Calculated properties

ωB97M-V//ωB97X-D3(BJ) gives the gas-phase ion-pair formation e⁻ + LaCl2(OEt) → LaCl(OEt)⁺ + Cl⁻ + e⁻ (remark: not checked against measurements) a 0 K thermochemical limit for the reaction of 6.99 eV.

r2SCAN-D4//ωB97X-D3(BJ) predicts that the gas-phase dissociative electron attachment e⁻ + Ti(NMe2)3(OSiH3) → Ti(NMe2)2(OSiH3)⁻ + NMe2 (remark: not checked against measurements; a ground state's spin is unsure) has a 0 K thermochemical limit for the reaction of 3.12 eV.

r2SCAN-D4//ωB97X-D3(BJ) predicts that the gas-phase dissociative electron attachment e⁻ + MoO2H(iPr-amd) → MoO2(iPr-amd) + H⁻ (iPr-amd: N,N'-diisopropylacetamidinato) (remark: not checked against measurements) has a 0 K thermochemical limit for the reaction of 1.79 eV.

ωB97M-V//ωB97X-D3(BJ) predicts that the gas-phase dissociative ionization e⁻ + Sn(Me-amd)2 → Sn(Me-amd) + Me-amd⁺ (rearranged) + 2 e⁻ (Me-amd: N,N'-dimethylacetamidinato) (remark: not checked against measurements) has a 0 K thermochemical limit for the reaction of 11.30 eV.

PBE0-D3(BJ)//ωB97X-D3(BJ) predicts that the gas-phase dissociative ionization e⁻ + SeCl(OSiMe3) → Se(OSiMe3) + Cl⁺ + 2 e⁻ (remark: not checked against measurements) has a 0 K thermochemical limit for the reaction of 15.66 eV.

CCSD(T)//ωB97X-D3(BJ) predicts that the gas-phase dissociative ionization e⁻ + WO2(OMe)2 → WO2(OMe)⁺ + OCH3 + 2 e⁻ (remark: not checked against measurements) has a 0 K thermochemical limit for the reaction of 13.31 eV.

r2SCAN-D4//ωB97X-D3(BJ) predicts that the gas-phase ion-pair formation e⁻ + Hf(OMe)4(py) → Hf(OMe)3(py)⁺ + OCH3⁻ + e⁻ (py: pyridine) (remark: not checked against measurements) has a 0 K thermochemical limit for the reaction of 7.29 eV.

CCSD(T)//ωB97X-D3(BJ) predicts that the gas-phase ion-pair formation e⁻ + GaF3(SMe2) → GaF3⁻ + Me2S⁺ + e⁻ (remark: not checked against measurements) has a 0 K thermochemical limit for the reaction of 8.19 eV.